crystal; case; theory; remark; result
a-Si3N4 with an areal density of 4.3 per nm² for NH2 and 4.3 per nm² for NH; "reaction N-H* + Ru(EtCp)2 → N-Ru(EtCp)* + EtCpH (Ru(EtCp)2 = bis(ethylcyclopentadienyl)ruthenium) at a full inhibitor layer of trichloro(propyl)silane (bound by Si(nPr)Cl3 + H* → SiC3H7Cl2* + HCl; 2.6 per nm²), 10 Pa gas pressure, 1.16 nm² cell"; transition-state theory on HSE06-D3(BJ)//r2SCAN+rVV10; "not checked against measurements; a higher saddle may lie on the way; its edge-sharing tetrahedra may be unusually reactive; one patch of a glass that a learned potential made; the slab has a lower form; with estimated vibrations"; "lg(r_net / s⁻¹) per site, competing pathways excluded, T = 150 °C -44.4; lg(r_net / s⁻¹) per site, competing pathways excluded, T = 250 °C -36.2; lg(r_net / s⁻¹) per site, competing pathways excluded, T = 350 °C -30.6"
methylated a-SiO2 slab modeling SiOCH, bearing 2.8 Si-CH3 groups and 1.4 OH groups per nm²; reaction O-H* + PH2(tBu) → O-PH(tBu)* + H2 (PH2(tBu) = (tert-butyl)phosphine), 10 Pa gas pressure, 1.45 nm² cell; transition-state theory on r2SCAN+rVV10; "this method missed its lab check on sticking probabilities; one patch of a glass that a learned potential made; the slab may have a lower form; with estimated vibrations"; "lg(r_net / s⁻¹) per site, competing pathways excluded, T = 150 °C -28.0; lg(r_net / s⁻¹) per site, competing pathways excluded, T = 250 °C -23.0; lg(r_net / s⁻¹) per site, competing pathways excluded, T = 350 °C -19.5; lg(r_net / s⁻¹) per site, competing pathways excluded, T = 450 °C -16.9"
Mo (110), bare; "reaction Ru(tmm)(CO)3 → Ru(tmm)(CO)2* + CO* (Ru(tmm)(CO)3 = tricarbonyl(trimethylenemethane)ruthenium) at a full inhibitor layer of 3-hexyne (bound by hexyne → C6H9* + ½ H2; 3.3 per nm²), 10 Pa gas pressure, 1.54 nm² cell"; transition-state theory on r2SCAN+rVV10; "not checked against measurements; from a constrained structure, not a true saddle; with estimated vibrations"; "lg(r_net / s⁻¹) per site, competing pathways excluded, T = 150 °C -17.5; lg(r_net / s⁻¹) per site, competing pathways excluded, T = 250 °C -14.7; lg(r_net / s⁻¹) per site, competing pathways excluded, T = 350 °C -12.8"
a-HfO2 (6.7 OH/nm²); "reaction Hf(NMe2)4 → HfC8H24N4(H)* (in which the surface's O-H bond parts, with what it took from the surface in brackets; Hf(NMe2)4 = tetrakis(dimethylamido)hafnium) at a full inhibitor layer of butanethiol (bound by BuSH + OH* → C4H9S* + H2O; 3.3 per nm²), 10 Pa gas pressure, 1.19 nm² cell"; transition-state theory on ωB97M-V//r2SCAN+rVV10; "not checked against measurements; one patch of a glass that a learned potential made; the product can fall back, so it assumes a further step that takes 1 s; with estimated vibrations"; "lg(r_net / s⁻¹) per site, competing pathways excluded, T = 150 °C 0.3; lg(r_net / s⁻¹) per site, competing pathways excluded, T = 250 °C -3.7; lg(r_net / s⁻¹) per site, competing pathways excluded, T = 350 °C -6.4"
Cu (111), bare; "reaction Ru(tmm)(CO)3 → Ru(tmm)(CO)2* + CO* (Ru(tmm)(CO)3 = tricarbonyl(trimethylenemethane)ruthenium) at a full inhibitor layer of benzotriazole (bound by benzotriazole → C6H4N3* + ½ H2; 4.7 per nm²), 10 Pa gas pressure, 1.48 nm² cell"; transition-state theory on r2SCAN+rVV10; "not checked against measurements; a surface atom is drawn up, over an unknown barrier; from a constrained structure, not a true saddle; the final products' energy is unknown; with estimated vibrations"; "lg(r_net / s⁻¹) per site, competing pathways excluded, T = 150 °C -32.8; lg(r_net / s⁻¹) per site, competing pathways excluded, T = 250 °C -26.6; lg(r_net / s⁻¹) per site, competing pathways excluded, T = 350 °C -22.4"
W (110), bare; "reaction Si2Cl6 → Si(SiCl3)Cl2* + Cl* at a full inhibitor layer of (dimethylamino)trimethylsilane (bound by SiMe3(NMe2) → SiC5H14N* + ½ H2; 2.0 per nm²), 10 Pa gas pressure, 1.48 nm² cell"; transition-state theory on optB88-vdW//r2SCAN+rVV10; "not checked against measurements; from a constrained structure, not a true saddle; other bonds change too; the inhibitors move aside, over an unknown barrier; the top may be a constrained point on the way into the layer; with estimated vibrations"; "lg(r_net / s⁻¹) per site, competing pathways excluded, T = 250 °C -5.4; lg(r_net / s⁻¹) per site, competing pathways excluded, T = 400 °C -4.4; lg(r_net / s⁻¹) per site, competing pathways excluded, T = 550 °C -3.7"
bare Ru(0001); "reaction [C6H6N]* + Hf(MeCp)2Me(OMe) → Me* + [C6H6N]Hf(MeCp)2(OMe)* (Hf(MeCp)2Me(OMe) = methoxo(methyl)bis(methylcyclopentadienyl)hafnium) at a full inhibitor layer of aniline (bound by aniline → C6H6N* + ½ H2; 1.9 per nm²), 1.57 nm² cell, gas at 10 Pa"; transition-state theory on r2SCAN+rVV10; "not checked against measurements; the product can fall back, so it assumes a further step that takes 1 s; with estimated vibrations"; "lg(r_net / s⁻¹) per site, competing pathways excluded, T = 150 °C 2.5; lg(r_net / s⁻¹) per site, competing pathways excluded, T = 250 °C -0.5; lg(r_net / s⁻¹) per site, competing pathways excluded, T = 350 °C -3.2"
amorphous MoO3 with 4.1 OH/nm² (model of the native oxide on Mo); "reaction C2H5O* → C2H4O + H* at a full inhibitor layer of ethanol (bound by EtOH + OH* → C2H5O* + H2O; 3.4 per nm²), cell footprint 1.46 nm²"; transition-state theory on r2SCAN+rVV10; "this method missed its lab check on layers' densities and losses; an upper limit; from a constrained structure, not a true saddle; one patch of a glass that a learned potential made; the loss may only thin the layer; with estimated vibrations"; "lg(r_net / s⁻¹) per site, competing pathways excluded, T = 150 °C -0.4; lg(r_net / s⁻¹) per site, competing pathways excluded, T = 250 °C 2.2; lg(r_net / s⁻¹) per site, competing pathways excluded, T = 350 °C 4.1; lg(r_net / s⁻¹) per site, competing pathways excluded, T = 450 °C 5.4"
a-Al2O3 (7.2 OH/nm²); "reaction [C2H2N3]H* + MoCl5 → [C2H2N3]MoCl4* + HCl at a full inhibitor layer of 1,2,4-triazole (bound by triazole + OH* → C2H2N3* + H2O; 2.7 per nm²), less one molecule per cell,, 10 Pa gas pressure, 1.11 nm² cell"; transition-state theory on HSE06-D3(BJ)//r2SCAN+rVV10; "not checked against measurements; an unconfirmed saddle; one patch of a glass that a learned potential made; the slab has a lower form; with estimated vibrations"; "lg(r_net / s⁻¹) per site, competing pathways excluded, T = 250 °C -18.6; lg(r_net / s⁻¹) per site, competing pathways excluded, T = 400 °C -11.9; lg(r_net / s⁻¹) per site, competing pathways excluded, T = 550 °C -9.7"
TiN (100), bare; "reaction Hf(NMe2)4 → C8H23HfN4* + H* (by C-H scission, on the surface's metal atoms; Hf(NMe2)4 = tetrakis(dimethylamido)hafnium) at a full inhibitor layer of butylphosphonic acid (bound by BuPO3H2 → PC4H10O3* + ½ H2; 5.6 per nm²), less one molecule per cell,, 10 Pa gas pressure, 1.78 nm² cell"; transition-state theory on r2SCAN+rVV10; "not checked against measurements; from a constrained structure, not a true saddle; the final products' energy is unknown; with estimated vibrations"; "lg(r_net / s⁻¹) per site, competing pathways excluded, T = 150 °C -42.5; lg(r_net / s⁻¹) per site, competing pathways excluded, T = 250 °C -35.8; lg(r_net / s⁻¹) per site, competing pathways excluded, T = 350 °C -31.2"
a-Ta2O5 (4.7 OH/nm²); "reaction [C4H9S]* + Ru(tmm)(CO)3 → [C4H9S]Ru(tmm)(CO)2* + CO (Ru(tmm)(CO)3 = tricarbonyl(trimethylenemethane)ruthenium) at a full inhibitor layer of butanethiol (bound by BuSH + OH* → C4H9S* + H2O; 3.1 per nm²), 10 Pa gas pressure, 1.27 nm² cell"; transition-state theory on HSE06-D3(BJ)//r2SCAN+rVV10; "not checked against measurements; an unconfirmed saddle; one patch of a glass that a learned potential made; the slab has a lower form; with estimated vibrations"; "lg(r_net / s⁻¹) per site, competing pathways excluded, T = 150 °C -16.7; lg(r_net / s⁻¹) per site, competing pathways excluded, T = 250 °C -13.7; lg(r_net / s⁻¹) per site, competing pathways excluded, T = 350 °C -11.6"
hydroxylated m-ZrO2(-111) with 4.5 bridging OH/nm²; reaction Si(nPr)(OMe)3 → Si(nPr)(OMe)2* + OMe* (Si(nPr)(OMe)3 = trimethoxy(propyl)silane), 10 Pa gas pressure, 1.33 nm² cell; transition-state theory on HSE06-D3(BJ)//r2SCAN+rVV10; "r2SCAN+rVV10 missed its lab check on sticking probabilities; includes a rearrangement of the surface; the product can fall back, so it assumes a further step that takes 1 s; with estimated vibrations"; "lg(r_net / s⁻¹) per site, competing pathways excluded, T = 150 °C -4.3; lg(r_net / s⁻¹) per site, competing pathways excluded, T = 250 °C -3.5; lg(r_net / s⁻¹) per site, competing pathways excluded, T = 350 °C -3.3; lg(r_net / s⁻¹) per site, competing pathways excluded, T = 450 °C -5.3"